[r2SCAN] terbium sesquioxide [P6_3/mmc]: E_form = -3.7 eV atom⁻¹; vs expt.: Tb2O3 (cubic, Ia-3): formation enthalpy = -1865.2 kJ/mol (298 K)